Nb₅Sb₄(001) slab (I4/m, No. 87), 5.4 Å thin film; PBEsol (remark: doubtful: it includes the strain energy of another functional's geometry); surface energy: 1.68 J/m²
rhombohedral CrCl3 (R-3), sheet, 2 layers; LDA+U; largest spin moment on one atom: 3.085 μB